Formula  Space group  Case  Theory  Remark  Surface energy [J m-2]
BaMg3  Fm-3m  (110) surface, 11.0 Å film  r2SCAN+SOC  doubtful: it includes the strain energy of another functional's geometry  0.48